Computed values

- Ge2HfO8Si in Imm2, No. 44, under 4 GPa: DFT-LDA lattice constant a 6.172 Å, lattice constant b 6.316 Å, lattice constant c 5.820 Å, density 7.024 g/cm³, mean distance to the nearest neighbour 1.827 Å, mean distance from the Hf site to its 6 nearest neighbours 2.009 Å
- Sc3Al2N5 in C2/m, -3% biaxial strain in the (100) plane: r2SCAN meta-GGA lattice constant a 10.19 Å, lattice constant b 2.988 Å, lattice constant c 7.302 Å, density 4.383 g/cm³, mean distance to the nearest neighbour 2.088 Å, shortest distance from N to its first shell of neighbours 2.032 Å
- CoAu2CuSn4 in P2/m, -0.75% uniaxial strain along [001]: r2SCAN meta-GGA lattice constant a 5.314 Å, lattice constant b 4.183 Å, lattice constant c 7.140 Å, density 10.37 g/cm³, mean distance to the nearest neighbour 2.627 Å, shortest distance from Co to its first shell of neighbours 2.599 Å
- La4O9Y2 in R3, No. 146, -1% biaxial strain parallel to (0001): DFT (PBEsol) lattice constant a 6.554 Å, lattice constant c 18.09 Å, density 6.494 g/cm³, mean distance to the nearest neighbour 2.318 Å, shortest distance from Y to its first shell of neighbours 2.201 Å, longest distance from Y to its first shell of neighbours 2.267 Å
- ZrSiC2 in P3m1, -1.6% biaxial strain in the (0001) plane: r2SCAN meta-GGA lattice constant a 3.257 Å, lattice constant c 16.98 Å, density 4.575 g/cm³, mean distance to the nearest neighbour 1.978 Å, shortest distance from C to its first shell of neighbours 1.882 Å, longest distance from C to its first shell of neighbours 2.213 Å
- Co3Ni4Ge4 in P3m1, -1% biaxial strain in the (11-20) plane: DFT (PBEsol) lattice constant a 3.900 Å, lattice constant c 9.717 Å, density 9.021 g/cm³, mean distance to the nearest neighbour 2.322 Å, shortest distance from Co to its first shell of neighbours 2.252 Å, longest distance from Co to its first shell of neighbours 2.602 Å
- EuSnN2 in P3m1: DFT (PBE) lattice constant a 3.752 Å, lattice constant c 6.030 Å, density 6.747 g/cm³, mean distance to the nearest neighbour 2.171 Å
- CoO4TiV in Imma, No. 74: PBE+U lattice constant a 6.011 Å, lattice constant b 6.024 Å, lattice constant c 8.629 Å